gaseous SnF4(OH2), name: aquatetrafluorotin / G0W0@ωB97X-D3(BJ)//ωB97X-D3(BJ) (remark: not checked against measurements) / IE of occupied level 8, numbered from the top with degenerate levels merged 21.6 eV / IE of occupied level 9, numbered from the top with degenerate levels merged 35.1 eV / IE of occupied level 10, numbered from the top with degenerate levels merged 36.0 eV / IE of occupied level 11, numbered from the top with degenerate levels merged 36.7 eV
CoSi2(111) without adsorbates, its outer trilayer consisting of one Co plane between two Si planes, surface Si atom (bonded to 3 Co and 2 Si, and to Br and Ti of the adsorbate; 0.1 Å below the adsorbate-free surface's top heavy atom) beside reacted TiBr4 (split into Br3Ti (on Co and Si) and Br (on Co and Si)), adsorbed at an areal density of 0.91/nm² / PBEsol ΔSCF on r2SCAN+rVV10 geometries (remark: its lab check passed, but had no case like this; other products may be lower) / BE(Si 2p3/2) relative to the Fermi edge with single-line experimental calibration 99.63 eV / Si 2p3/2 chemical shift referenced to the substrate's own Si 2p3/2 line 0.05 eV
Si-site vacancy in the interface region of SiO2 on a 4H-SiC(1-100) substrate, 0.2 Å deep in the 4H-SiC at interface 2, bonded to 3 C atoms and 1 O atoms / HISS (remark: one site in one model; a broken-symmetry spin state; the same calculation in HSE06 missed its lab check) / spacing of the (q/q−1) and (q+1/q) charge transition levels, U_eff = ε(q/q−1) − ε(q+1/q), at q = -2 0.90 eV
amorphous Ga2O3, Ga atom (bonded to 5 O; 3.53 Å from the defect) at an O vacancy with one H 3.0 Å away (charge -1; as H on metal; the missing O was bonded to 3 Ga; the metals nearest to the vacant site are Ga at 1.0 Å, Ga at 1.8 Å, Ga at 2.5 Å, Ga at 3.0 Å and Ga at 3.2 Å) / r²SCAN (remark: not checked against measurements; a learned potential made the glass; metals trap two of the electrons; includes a lasting rearrangement of the glass; without the cell's charged background, about 0.2 eV higher per unit of positive charge; with the core hole its sign may differ) / initial-state Ga 1s binding energy relative to the average for gallium in the defect-free film 0.16 eV / initial-state Ga 1s core-level shift (CLS) from the same atom's binding energy in the pristine structure -0.04 eV
Si0.5Ge0.5(100)-(2×1), with one Cl on each dimer atom, O atom (bonded to 2 Si of the surface) of reacted N2O (split into N2 (with no bond to the surface) and O (on Si)), coverage 0.82 per nm² / HSE06 ΔSCF on r2SCAN+rVV10 geometries (remark: one random arrangement of the alloy; other products may be lower) / O 1s BE (vs. E_vac of the adsorbate-free surface, one-point calibration to experiment) 537.12 eV
the reaction OCHC(C)CHO* → CCCHO* + HCO* on Ir(100) / optB88-vdW//rev-vdW-DF2 (remark: the same calculation in rev-vdW-DF2 missed its lab check) / forward barrier E_a,fwd, referenced to the adsorbed reactant 1.12 eV
amorphous oxide of Ga and Zn in the atomic ratio 5:1, Zn atom (with a share of the trapped electrons; neighbours O at 1.93, 2.03 and 2.07 Å; nearest metal Ga at 2.48 Å; 1.55 Å from the defect) at an O vacancy holding one H (charge -1; as H on metal; the missing O was bonded to 2 Ga and 2 Zn; nearest metals Zn at 1.6 Å, Ga at 1.8 Å, Ga at 2.1 Å, Zn at 2.2 Å and Ga at 3.2 Å) / r²SCAN (remark: such values missed their lab check; a learned potential made the glass; metals trap two of the electrons) / nuclear quadrupole coupling constant C_Q of ⁶⁷Zn -20.5 MHz / η_Q 0.81
bilayer of WSSe (Se-W-S from the bottom) on WSSe (S-W-Se from the bottom) sliding from AbA BcB to AbA CaC stacking, ε_biaxial = +4%, registry given bottom first, anions in caps / LDA (remark: not checked against measurements; the LDA lacks long-range dispersion) / interlayer binding energy 12.55 meV/Å^2
monoclinic HfO2 (space group P21/c, no. 14), (S_O + Si_Hf) complex, charge +1, spin 1/2, on the O site with 4 Hf at a mean 2.20 Å, about C1 symmetry, nucleus: Hf with 6 O at 1.99 to 2.22 Å and 1 S at 2.57 Å, 2.57 Å from the atom with the most spin / DD-PBE0 on HSE06 geometries (remark: this charge is never the stable one) / spin-up minus spin-down electron count in the atom's Voronoi cell 0.018 electrons
cubic Al1 Mo3 (space group Pm-3n, no. 223), vacancy-assisted Sn migration, substitutional on the Mo site, paired with V_Mo / optB86b-vdW on r2SCAN geometries (remark: not checked against measurements; an upper bound; activation energies built on it missed their lab check) / energy barrier for migration parallel to [010] 3.94 eV / E_m (3D), upper bound 4.17 eV / highest saddle-point energy for solute jumps, relative to the most stable solute–vacancy pair 2.46 eV
vacuum-separated ZrO2 (101) slab containing 6 cation planes and constructed from the tetragonal structure (space group P42/nmc), indexed on a 3.6 × 3.6 × 5.2 Å cell, with 2 H2O taken up on each face, doped with 2 N for O and 1 O vacancy per 45 Å² cell, dopants in the second cation layer / PBEsol on r2SCAN+rVV10 geometries (remark: the same calculation in r2SCAN+rVV10 missed its lab check; includes a lasting rearrangement of the host) / segregation energy (mid-slab reference, negative values favourable) -0.430 eV per N
hydroxylated α-Al2O3(0001), with 15.3 bridging OH per nm², ordered monolayer of the aminosilane C15H36N2Si (O-H* + R-SiMe2(NMe2) → O-SiMe2R* + HNMe2, R = 11-aminoundecyl) / optB88-vdW on rev-vdW-DF2 geometries (remark: not checked against measurements; a small difference, which magnifies errors) / differential reaction energy per molecule from 2.04 to 2.56 molecules/nm² (negative = favorable) -1.3 eV / differential reaction energy per molecule from 2.56 to 3.41 molecules/nm² (negative = favorable) 1.9 eV
wurtzite GaN (space group P63mc), Be on Ga's site next to interstitial F, charge -1, Cs symmetry, local vibrational mode: the 3rd highest of 7, mostly of atoms other than the defect's F and Be / r²SCAN (remark: may lie within the host's longitudinal optical band) / harmonic vibrational frequency 757 cm-1
amorphous oxide of In and Ga in the atomic ratio 1:5, Ga atom (bonded to 4 O at 1.82 to 1.87 Å) (the 3rd highest in coupling of 3 such), no defects, quench #4 / LAK on r2SCAN geometries (remark: such values missed their lab check; a learned potential made the glass; the sign means little, as η is near 1) / ⁷¹Ga NMR quadrupolar coupling parameter C_Q -12.4 MHz
hexagonal Al1 C1 V2 (space group P63/mmc, no. 194), B bound to the C vacancy, B with 6 V neighbors, incl. vacancy formation, μ_B from α-B, μ_C from elemental C / PBEsol on rescaled r2SCAN geometries (remark: not checked against measurements) / dissolution energy neglecting zero-point vibrations 0.81 eV
bare MgO(100), one impact of a neutral 50 eV Ar atom, incident along the normal, aimed at a point 0.1 Å from the highest Mg atom, on a line that passes 0.10 Å from Mg at the top and 0.09 Å from O 2.1 Å below the top, slab at 0 K, depths below the host's highest atom, negative above it / r2SCAN molecular dynamics (remark: one trajectory, not a mean) / net potential-energy increase ΔE_p after 242.7 fs 13.22 eV / net potential-energy increase ΔE_p after 325.7 fs 11.61 eV
hexagonal BN, (Mg_B + O_N) complex, at the measured lattice, charge +1, spin 1/2, about Cs symmetry, nucleus: O with 2 B at 1.41 Å and 1 Mg at 1.95 Å, part of the defect, 2.78 Å from the atom with the most spin / DD-PBE0 on HSE06 geometries / isotropic ¹⁷O HFCC 5.53 MHz / ¹⁷O dipolar hyperfine coupling T (A∥ = a_iso + 2T) 0.28 MHz / ¹⁷O nuclear quadrupole coupling e²Qq/h -5.48 MHz / spin-up minus spin-down electron count in the atom's Voronoi cell 0.000 electrons
C diffusion toward the bulk at the W(100) surface, starting at the energetically preferred surface site and ending at the preferred site in the first 2.15 Å below the surface, 1.2 C atoms/nm² / rev-vdW-DF2 (remark: this method missed its lab check) / zero-point-exclusive overall barrier height 2.68 eV / ZPE-corrected barrier minus uncorrected barrier -0.03 eV / attempt frequency ν_0 (T = 300 °C) 1.1e+13 s⁻¹
aqueous cleavage of the Si-O bond of Si(OSiH3)2(O⁻)-OSiH3 (a cluster model of SiO2 in an alkali) by HF2⁻, 3 additional explicit H₂O, etchant at 1 mol L⁻¹, associative reaction path / ωB97M-V/SMD//B3LYP-D4 (remark: this method missed its lab check; continuum solvation is poor at so high a charge) / E_el(reactant complex) − E_el(separated reactants) -69.1 kJ mol⁻¹ / electronic energy change from the separated reactants to the first transition state (forming the Si-F bond) -69.6 kJ mol⁻¹ / electronic energy of the intermediate adduct with respect to the isolated reactants -89.4 kJ mol⁻¹ / TS2 electronic energy (Si-O bond breaks, vs. free reactants) -38.5 kJ mol⁻¹ / ΔE_el(separated reactants → product complex) -61.4 kJ mol⁻¹
amorphous Ga-Zn oxide (Ga:Zn = 1:1), O atom (bonded to 3 Ga at 1.89 to 1.92 Å), defect-free, quenched sample 3 / LAK on r2SCAN geometries (remark: such values missed their lab check; a learned potential made the glass) / C_Q(¹⁷O) 5.47 MHz
TiO2(001) (anatase, hydroxylated, terminal OH at 4.7 nm⁻²), surface Ti atom (bonded to 5 O, and to N of the adsorbate; 1.6 Å below the adsorbate-free surface's top heavy atom) beside intact adsorbed BuNH2, adsorbed at an areal density of 0.78/nm² / r2SCAN+rVV10 (remark: the real surface's full reconstruction is left out; at best metastable, as a reacted form is lower) / shortest Ti-O bond distance 1.83 Å / d_max(Ti–O) 2.02 Å / Ti–N bond length to the adsorbate 2.25 Å
HfSiO4 (space group I41/amd), vacancy of O next to interstitial H, charge -3, atom: O with 1 Si at 1.58 Å and 1 Hf at 1.99 Å, 4.3 Å from the defect / PBEsol ΔSCF on r2SCAN geometries (remark: such values missed their lab check) / O 1s core-level binding energy shift from the defect-free crystal -1.54 eV
non-crystalline ZrO2 layer over a non-crystalline Al2O3 underlayer, O vacancy (charge 0; 4.2 Å into the amorphous Al2O3 from the interface; nearest its centre are Al at 1.5 Å, Al at 1.8 Å and Al at 1.9 Å) in a stack / PBEsol on HSE06 geometries (remark: atoms' shifts narrowly missed their lab check; one small model of the interface) / initial-state Al 2p XPS shift produced by the defect at a single atomic site 1.5 Å from its center -0.10 eV / initial-state Al 2p XPS shift produced by the defect at a single atomic site 1.8 Å from its center 0.07 eV / initial-state Al 2p XPS shift produced by the defect at a single atomic site 1.9 Å from its center 0.19 eV / initial-state O 1s XPS shift produced by the defect at a single atomic site 2.3 Å from its center 0.26 eV / initial-state O 1s XPS shift produced by the defect at a single atomic site 2.5 Å from its center 0.13 eV / initial-state O 1s XPS shift produced by the defect at a single atomic site 2.6 Å from its center 0.17 eV
β-Ga2O3 (C2/m) with As on 4.17% of the Ga sites (1.6×10²¹ cm⁻³), periodic array of neutral dopants, site beside 6 O, at the undoped r2SCAN lattice, site symmetry m, no spin-orbit coupling / LAK on r2SCAN geometries (remark: not checked against measurements; another form is close in energy, and other methods may prefer it) / calculated centroid of the As s-derived gap state above the VBM 1.83 eV / calculated onset of the As s impurity band in the band gap, measured from the valence band top 1.63 eV / calculated upper band edge of the As s-derived gap state, measured from the VBM 1.93 eV / occupation fraction of the As s-derived gap state 100 % / fraction of the As s level in the band gap residing on As 29 %
alpha-quartz SiO2 (space group P3221), Ge on Si's site next to Sn on Si's site, charge -1, spin 1/2, about C1 symmetry, nucleus: O with 1 Si at 1.58 Å and 1 Sn at 1.98 Å, 1.98 Å from the atom with the most spin / HSE06 (remark: a lower, rearranged state exists) / p contribution to the site's PAW-sphere spin magnetisation 0.012 electrons
reaction Ru(CH2CHCHCH2)(PhEt)* → Ru(CH2CHCHCH)(PhEt)* + H* on Ru(0001) precovered with 0.6 PhEt per nm², 1.59 nm² cell, PhEt: ethylbenzene / RPBE//rev-vdW-DF2 / E_a,app (from the gas-phase reactant) 0.24 eV
amorphous oxide of In and Zn in the atomic ratio 1:2, O atom (bonded to 3 In and 1 Zn at 2.04 to 2.29 Å), no defects, quench #3 / r2SCAN with semicore states (remark: such values missed their lab check; a learned potential made the glass) / C_Q(¹⁷O) 2.62 MHz
tetragonal Al2 As1 Sb1 (space group P-4m2, no. 115), Mg_Al defect, alloy with ordered site occupancies / DD-RSH-CAM / nearest-neighbour Mg–As distance, charge state 0 2.56 Å / displacement of Mg from the lattice site in charge state 0 0.18 Å
initially bare bixbyite Y2O3(111) after replacing 9.3 O per nm² with S, reaction O(surface) + H2S(g) → S(surface) + H2O(g), 1.94 nm² surface cell / RPBE//r2SCAN+rVV10 (remark: not checked against measurements; a rebuilt layer, which a real surface needn't reach) / mean energy change of the reaction on going from zero to this coverage 0.27 eV / interval-averaged reaction energy (coverage from 6.2/nm² to the current coverage) 0.49 eV
initially clean buckled-dimer Si(100)-p(2×2) with 10.2 Cl atoms added per nm², one impact of a neutral 5 eV H atom, polar angle 0°, aim 0.1 Å from highest Si, trajectory clearing Cl at 1.0 Å above the top by 1.85 Å and Si at the top by 0.10 Å, T_slab = 0 K, at F_max on the projectile / r²SCAN (remark: not checked against measurements; one trajectory, not a mean) / potential energy relative to the slab at rest and the projectile at infinity 4.74 eV
Al(CH3)3 adsorbed on Al-terminated Al3Ti(110) precovered with 17.9 Ti per nm², surface cell area 1.4 nm² / rev-vdW-DF2 (remark: the surface itself rearranges; the program warned about an electronic state; an adsorbed state may be short-lived; it may split as it lands) / ΔWF on adsorption -0.31 eV / highest harmonic vibrational frequency of the adsorbate 3023 cm-1
the reaction Al(N(CH3)2)F2* → Al(N(CH3)2)F* + F* on Al/Ru-terminated RuAl(110) / optB88-vdW//rev-vdW-DF2 (remark: the same calculation in rev-vdW-DF2 missed its lab check) / forward barrier E_a,fwd, referenced to the adsorbed reactant 0.78 eV / E_a,app (from the gas-phase reactant) -1.57 eV